monoclinic CoPS [P2<sub>1</sub>/c]; HISS; computed band-gap energy 1.83 eV; vs measured: CoPS (pyrite-type derivative, tetragonal): band gap 0.4 eV (298 K)
monoclinic LuLi<sub>5</sub> [C2/m]; AM05; computed band-gap energy 0.00 eV
monoclinic Sr<sub>2</sub>In<sub>3</sub>Bi<sub>2</sub> [C2/m], (100)-oriented surface, 11.2 Å thick; r²SCAN; computed band-gap energy 0.00 eV
rhombohedral In<sub>2</sub>Ga<sub>2</sub>N<sub>3</sub>As [R3m]; HSE; computed band-gap energy 0.00 eV